## C10H15Br2Cl3O in P21
r²SCAN+rVV10 results
mean Bader charge on carbon atoms: 0.09 e
mean Bader charge on hydrogen atoms: 0.10 e
mean Bader charge on oxygen atoms: -1.16 e
mean Bader charge on bromine atoms: -0.17 e
mean Bader charge on chlorine atoms: -0.30 e

## Cs2LiNp3S8 in P1
r²SCAN+rVV10 results
formation energy: -1.66 eV/atom

## K3Pm2DyTe6 in C2/m
r²SCAN+rVV10 results
energy separation between the two highest valence bands: 0.00 eV

## HgCoV2O7 in C2
r²SCAN+U shifted to the HSE06 gap results
principal refractive index at 589 nm (25° from a): 2.21
index of refraction for b-polarized light (589 nm): 2.38
RI at 589 nm (39° from the c axis): 2.43

## YRuGa in Pnma
r2SCAN results
second-order elastic constant C11: 146 GPa
second-order elastic constant C12: 80.3 GPa
second-order elastic constant C13: 89.9 GPa
second-order elastic constant C22: 186 GPa
second-order elastic constant C23: 105 GPa
second-order elastic constant C33: 166 GPa

## Pt3Ge2Si2 in C2/m
r2SCAN results
remark: metallic, and in good metals electrons carry most of the heat
ratio of bulk to shear moduli (K/G): 2.51
compressional wave velocity: 4.62 km/s
vt: 2.36 km/s
mean acoustic wave velocity: 2.64 km/s
Debye temperature θD: 309 K
minimal lattice thermal conductivity (k_min): 0.80 W m⁻¹ K⁻¹

## Ba4Pd3O9 in P1
r2SCAN results
effective mass of holes at 2° to the a-axis: 4.0 m0
hole effective mass at 3° from [01−1]: 30 m0

## Ca2Pt4GaSi3 in P-4m2
r2SCAN results
free-carrier plasma frequency: 4.61 eV
rms band velocity at the Fermi level: 5.51 ×10⁵ m/s
ρλ: 13.2 ×10⁻¹⁶ Ω m²
minimum unscreened plasma frequency: 2.55 eV
largest principal plasma frequency: 5.35 eV
electrical resistivity times electron mean free path (ρ·λ) for transport along the best axis: 9.91 ×10⁻¹⁶ Ω m²

## HfRuPdGa in I-4m2
r2SCAN results
average interband dielectric loss factor ε″ over the 800–2500 nm band: 18

## Ba2Sr3Al5Ge in P-6m2
r2SCAN results
Ba 5d PDOS at EF (states/eV/Ba atom): 0.14
Sr 4d PDOS at EF (states/eV/Sr atom): 0.25
Al 3p PDOS at EF (states/eV/Al atom): 0.25
Ge 4s PDOS at EF (states/eV/Ge atom): 0.005
Ge 4p PDOS at EF (states/eV/Ge atom): 0.27

## SrAg2InGa in Imm2
r2SCAN results
interband ε2 at 3 eV: 7.0
interband ε2 at 5 eV: 4.5

## Fr2AgInI6 in Fm-3m
HSE06 results
theoretical energy gap: 0.12 eV

## Ba5Mg4Ag4 in I4/m
r2SCAN results
reflectance (λ = 450 nm): 57 %
reflectance (λ = 550 nm): 64 %
reflectance (λ = 633 nm): 65 %
reflectance (λ = 650 nm): 64 %

## (I2)(AsF6) in C2/m
r²SCAN+rVV10 results
me*[010]: 6.1 m0

## CaZrPt2 in P4/mmm
r2SCAN results
density of states at the Fermi level with spin-orbit coupling: 0.59 per eV per atom
cohesion energy calculated with SO coupling: 5.52 eV/atom

## Rb3LiU2Te6 in C2/m
r²SCAN+rVV10 results
total magnetic moment per atom: 0.33 μ_B/atom